DFT results

We ran B3LYP-D4/C-PCM with no outer waters on Hg(C₅H₇O₂)(H₂O)⁺ (aq) (linear, singlet, ligand bound by 1 C; ligand, in any protonation state: acetylacetonate) and found that its r(Hg–C_lig) is 2.103 Å and its r(Hg–O_water) is 2.157 Å.